Within PBEsol, Ti4W3IrSi8 (Pm) is found to have a minimum first-shell coordination distance d_min of Ir of 2.475 angstrom and a d_max from Ir to its first coordination shell of 2.595 angstrom. Ti2IrPdSi4 (Pm) was studied in r2SCAN, where its minimum first-shell coordination distance d_min of Ir equals 2.401 angstrom and its d_max from Ir to its first coordination shell equals 2.654 angstrom. Within PBEsol, IrPtSi2 (P2_1/m) is found to have a minimum first-shell coordination distance d_min of Ir of 2.395 angstrom and a d_max from Ir to its first coordination shell of 2.991 angstrom. Within PBE, NaLiIr2O4 (P2/m) is found to have a minimum first-shell coordination distance d_min of Ir of 2.083 angstrom and a d_max from Ir to its first coordination shell of 2.107 angstrom. Within r2SCAN, Ir2Pt2GeSi3 (Pm) is found to have a minimum first-shell coordination distance d_min of Ir of 2.394 angstrom and a d_max from Ir to its first coordination shell of 3.088 angstrom.